First-principles data

Q: What does ωB97X-D3(BJ) give for the post-reaction complex for the gas-phase ligand metathesis ZrHF3 + SiH4 → ZrH2F2 + SiH3F (multiplicity: singlet)?
A: The scissile Zr–F bond distance is 2.35 Å, the Mayer bond order of the reaction's scissile Zr–F bond is 0.19, the scissile Si–H bond distance is 2.67 Å, the Mayer bond order of the reaction's scissile Si–H bond is 0.05, the Zr–H distance (bond formed in the reaction) is 1.87 Å and the MBO of the Zr–H bond that forms in the reaction is 0.90.